DFT results

r2SCAN+U predicts that FeMnO6Sb in P4_2nm, #102 has a ∂E_g/∂p of 34.0 meV/GPa, a computed V(dE_g/dV) of -7.36 eV, a computed hydrostatic deformation potential of the lowest direct gap (dE/d ln V) of -6.50 eV, a relative change in magnetic moment per unit volumetric strain, (dM/M)/(dV/V) of 0.25 and a hydrostatic bulk modulus of 216 GPa.
r2SCAN+rVV10 predicts that ordered AlSeI0.5Cl0.5 in Cm, #8 has a hole effective mass along the b axis of 0.29 m_e and a hole effective mass along [001] of 4.5 m_e.
r²SCAN predicts that Al4Pt4Th3 in Immm, #71 has a d_NN(Pt–Al) of 2.60 Å and a d_NN(Th–Pt) of 2.98 Å.
r²SCAN predicts that Ca2Ir2Zn in Immm has a net magnetic moment μ of 0.00 Bohr magnetons per atom.
HSE06 predicts that C28H24N2O4S4 in P-1, #2 has a computed energy gap of 1.73 eV.
r2SCAN+U predicts that cobalt hureaulite (Co5(HPO4)2(PO4)2·4H2O) has a ΔH_f of -1.72 eV atom⁻¹.
r²SCAN gives AgNi9Ta2 in P4/mmm, #123 an average net Bader charge per Ta atom of 1.35 e, an average net Bader charge per Ni atom of -0.28 e and an average net Bader charge per Ag atom of -0.17 e.
r²SCAN predicts that MnRuSi2Y in I-4m2, #119 has a ΔH_f of -0.84 eV atom⁻¹.
r²SCAN gives Ag3O12Pd4Y in Im-3, #204 a cell volume per atom of 11.3 Å3/atom.
HSE06 predicts that Ag2Cl6MnSn in R-3, #148 has a maximum magnitude of the atomic-sphere moment μ(Mn) of 4.50 μ_B.
HSE06 gives Sr6Ir(CN2)2N3 in P21212 a computed energy gap of 1.71 eV.
r2SCAN+U+rVV10 predicts that F6InSnV in P1, #1 has an electron band mass of 24.00 m_e.
r²SCAN gives Al2Ga9Mg3 in Immm, #71 an average net Bader charge per Mg atom of 1.54 e, an average net Bader charge per Ga atom of -0.69 e and an average net Bader charge per Al atom of 0.81 e.
r2SCAN + SOC gives As2BaO8Sn in C2/m, #12 a VB spin splitting of 0.00 meV, a spin-splitting parameter α of the valence band of 0.00 eV Å, a spin splitting of the conduction band of 0.00 meV and a conduction band spin splitting parameter α_c of 0.00 eV Å.
r²SCAN gives Al8CaY3 in R3m, #160 (remark: metallic, and in good metals electrons carry most of the heat) a Pugh's ratio B/G of 1.31, a longitudinal elastic wave velocity (v_l) of 6.70 km s⁻¹, a shear-wave speed c_s of 4.12 km s⁻¹, an average speed of sound of 4.55 km s⁻¹, a Debye temperature θ_D of 495 K and a theoretical minimum κ_L of 1.1 W/(m·K).
r²SCAN predicts that La6MgZn5 in Immm, #71 has an ε_2 at 3 eV excluding the intraband (Drude) term of 8.3 and an ε_2 at 5 eV excluding the intraband (Drude) term of 6.0.
r2SCAN+rVV10 shifted to the HSE06 gap gives C20H24CdCl2N8 in P-1 a real part of the refractive index at 589 nm with the electric field 39° off the b axis of 1.65, a refractive index at 589 nm at 25° to the c axis of 1.80 and a refractive index at 589 nm for light polarized along a of 2.03.
r²SCAN predicts that ErGeRu in Pnma, #62 has an interband ε_2 averaged over 800–2500 nm of 26.
r²SCAN gives BaSr2Fe2N4 in Immm (remark: elastically unstable) a crystallographic density D_x of 4.73 g/cm³.
r²SCAN gives InRh2Sc in P4/mmm, #123 a real part of the dielectric function at 633 nm of 2.2 and an ε_2 at 633 nm of 21.
r²SCAN predicts that Ir3MnY2 in R-3m, #166 has an average net Bader charge per Y atom of 1.67 e, an average net Bader charge per Mn atom of 0.52 e and an average net Bader charge per Ir atom of -1.29 e.
r²SCAN gives Lu3Rh9Si2Sn3 in P-62m, #189 a K_0 of 175 GPa.
r²SCAN gives FeGe3Y3 in C2/m, #12 a cell volume per atom of 21.1 Å3/atom.
HSE06 gives N2PuSr in P6_3/mmc, #194 a computed energy gap of 1.19 eV.
HSE06 predicts that RbAuI6 in P-1 has a computed min. direct gap of 1.63 eV, a computed E_g (with SOC) of 1.23 eV and a computed minimum direct band gap with spin-orbit coupling of 1.53 eV.
r2SCAN+rVV10 gives In2Te6Y3 in C2/m, #12 a worst-axis resistivity scaling figure of merit ρ_0 × λ of 68.8 ×10⁻¹⁶ Ω m².
r²SCAN gives N3Ti4 in C2/m, #12 a ΔH_f of -1.69 eV atom⁻¹.
HSE06 gives MnTi5Te10 in P-1 a computed energy gap of 0.00 eV.
r²SCAN predicts that Cd11Sr in I4_1/amd, #141 has a computed energy gap of 0.00 eV.
r²SCAN predicts that Ba3Al2SnSi in Imm2 has a stiffness coefficient c11 of 84.7 GPa, a stiffness coefficient c12 of 15.4 GPa, a stiffness coefficient c13 of 17.8 GPa, a stiffness coefficient c22 of 62.7 GPa, a stiffness coefficient c23 of 21.2 GPa and a stiffness coefficient c33 of 62.4 GPa.
r²SCAN predicts that Nb2W3 in I4/mmm has an ε_2 at 3 eV excluding the intraband (Drude) term of 21 and an ε_2 at 5 eV excluding the intraband (Drude) term of 27.
r²SCAN gives CsF3O2W in Imma, #74 a m_e* along a of 2.5 m_e, an electron effective mass along the b axis of 2.6 m_e and an electron m* (∥ c) of 31 m_e.